Calculated properties

compound	symmetry	functional	remark	energy of mixing ΔE<sub>mix</sub> (reference states: ZrCo<sub>2</sub>Al and ScCo<sub>2</sub>Al, both in space group Pm-3m) [meV atom⁻¹]
Al<sub>4</sub>Co<sub>8</sub>ScZr<sub>3</sub>	Pm-3m, cubic	HSE12s	doubtful: the reference from which the result counts may be unsound	-145.9